{"compound": "Ga3PO7", "space_group": "R3m", "system": "temperature: 300", "method": "Boltzmann equation in PET-MAD, on a structure that the potential relaxed and DFT didn't", "average phonon thermal conductivity at 300 K from Boltzmann transport with an ML potential [W m⁻¹ K⁻¹]": 5.11, "largest eigenvalue of the κ_l tensor at 300 K (MLIP + BTE) [W m⁻¹ K⁻¹]": 5.35, "lowest principal lattice thermal conductivity (LTC) at 300 K from a phonon BTE calculation with a machine learning potential (MLP) [W m⁻¹ K⁻¹]": 4.99, "max/min LTC anisotropy at 300 K (MLIP-BTE)": 1.07, "mean phonon thermal conductivity κ_ph at 300 K for isotopically pure material (Boltzmann transport, machine-learned force field) [W m⁻¹ K⁻¹]": 5.12, "mean relative phonon linewidth at 300 K (BTE, machine-learning potential) [%]": 2.50}
{"compound": "BaTaS3", "space_group": "P63/mmc", "system": "(10-10) surface", "method": "r2SCAN", "E_vac − E_F [eV]": 2.92}
{"compound": "Nb3S4", "space_group": "P63/m", "method": "r2SCAN", "RMS Fermi velocity v_F,rms [10⁵ m/s]": 2.04, "unscreened plasma frequency along a [eV]": 0.86, "b-axis plasma frequency [eV]": 0.86, "Drude plasma frequency for E ∥ c [eV]": 2.73}
{"compound": "Sc5GeS4", "space_group": "I4/m", "method": "r2SCAN", "ρ_ph(300 K) along the most conductive axis [μΩ cm]": 23.41}